formula & case & method & remark & ⁵¹V HFC tensor eigenvalue with the smallest absolute value [MHz] & A(⁵¹V) principal value (second largest in magnitude) [MHz] & ⁵¹V principal hyperfine parameter A$_{ii}$ of greatest magnitude [MHz] & core-electron contribution to the ⁵¹V Fermi contact coupling [MHz] \\
\hline
zinc-blende SiGe & vanadium interstitial, an ordered alloy, charge +1, spin 2, about Td symmetry, nucleus: V with 4 Si at 2.51 Å and 6 Ge at 2.80 to 2.82 Å, part of the defect and with the most spin & HSE06 & transition-metal guests' couplings missed their lab check; the ground state is unsure; a mean over unlike nuclei or directions; the orbital term is left out, and may be large & -62.8 & -62.8 & -62.8 & -174 \\